Calculations on a C atom (in C12H33HfN4; bonded to 2 H, N and C; C-N 1.48 Å, C-C 1.52 Å) of reacted Hf(NEtMe)4 (turned into C12H33HfN4 (with H from the slab, on O)) on amorphous SiO2 with 4.1 OH per nm² (coverage 0.69 per nm²) with PBEsol ΔSCF on r2SCAN+rVV10 geometries (remark: its lab check passed, but had no case like this; one small patch, and a learned potential made the glass; the surface is metastable, as it has a lower form; other products may be lower) yield a core-level C 1s binding energy (from the vacuum level of the adsorbate-free surface, calibrated to one measured line) of 290.81 eV.